Simulation summary

| Crystal | Space group | Case | Functional | Result |
|---|---|---|---|---|
| Ca₂ClN | R3̄m | +3% shear strain between [1-100] and [11-20] | TPSS | strain energy per atom 2.562 meV atom⁻¹; tangential stress 1.404 GPa |
| FeB-type MnB | Pnma | -1.5% uniaxial strain along [010] | PET-OMat-S (machine-learned potential) | strain energy per atom 2.465 meV atom⁻¹; uniaxial normal stress (compression negative) -5.721 GPa |
| CaCd₂P₂ | P3̄m1 | -1% biaxial strain in the (0001) plane | LDA | strain energy per atom 2.196 meV atom⁻¹; average in-plane normal stress (+ tensile, − compressive) -1.671 GPa |
| LuScSi | I4/mmm | -2% biaxial strain in the (001) plane | CHGNet 0.3.0 (machine-learned potential) | strain energy per atom 5.684 meV atom⁻¹; average in-plane normal stress (+ tensile, − compressive) -2.219 GPa |
| AgPt₆Zr | P4/mmm | -2.4% biaxial strain in the (001) plane | EAM (force field) | strain energy per atom 6.946 meV atom⁻¹; average in-plane normal stress (+ tensile, − compressive) -3.094 GPa |
| TiAl3-type Pt₃V | - | +2.4% biaxial strain in the (001) plane | MEAM (force field) | strain energy per atom 27.03 meV atom⁻¹; average in-plane normal stress (+ tensile, − compressive) 13.48 GPa |
| Sb4Te3 | R-3m | -2.25% biaxial strain in the (0001) plane, other dimensions held | optPBE-vdW | strain energy per atom 10.43 meV atom⁻¹; average in-plane normal stress (+ tensile, − compressive) -2.266 GPa |
| MgO₆Zn₅ | C222 | -1.6% biaxial strain in the (010) plane | rigid-ion Morse (force field) | strain energy per atom 1.546 meV atom⁻¹; average in-plane normal stress (+ tensile, − compressive) -1.384 GPa |
| MgHg2S3 | Cc | -1.2% uniaxial strain along [010] | r²SCAN | strain energy per atom 0.560 meV atom⁻¹; uniaxial normal stress (compression negative) -0.574 GPa |
| AsB₂P | P3m1 | -1.2% biaxial strain in the (0001) plane | PET-OMat-S (machine-learned potential) | strain energy per atom 4.627 meV atom⁻¹; average in-plane normal stress (+ tensile, − compressive) -4.925 GPa |
| Mg2ZnO3 | I4/mmm | +1% biaxial strain in the (100) plane | MACE-MPA-0 (machine-learned potential) | strain energy per atom 2.011 meV atom⁻¹; average in-plane normal stress (+ tensile, − compressive) 3.228 GPa |
| ordered InGaSn₀.₅Ge₀.₅Se₃ | Amm2 | +2.25% biaxial strain in the (001) plane | CHGNet 0.3.0 (machine-learned potential) | strain energy per atom 5.076 meV atom⁻¹; average in-plane normal stress (+ tensile, − compressive) 1.282 GPa |
| CsF₆Os | R3̄m | +0.5% uniaxial strain along [1-100] | SevenNet-l3i5 (machine-learned potential) | strain energy per atom 0.041 meV atom⁻¹; uniaxial normal stress (compression negative) 0.132 GPa |
| Mo₆W | C2/m | +1.6% biaxial strain in the (001) plane, other dimensions held | PET-OMat-S (machine-learned potential) | strain energy per atom 13.84 meV atom⁻¹; average in-plane normal stress (+ tensile, − compressive) 8.417 GPa |
| Ga5PAs4 | Imm2 | +3% biaxial strain in the (001) plane | LDA | strain energy per atom 14.23 meV atom⁻¹; average in-plane normal stress (+ tensile, − compressive) 3.357 GPa |
| ordered Mg₀.₂Zn₀.₈Se₀.₈Te₀.₂ | Imm2 | -3.6% biaxial strain in the (001) plane, other dimensions held | r²SCAN | strain energy per atom 28.23 meV atom⁻¹; average in-plane normal stress (+ tensile, − compressive) -5.470 GPa |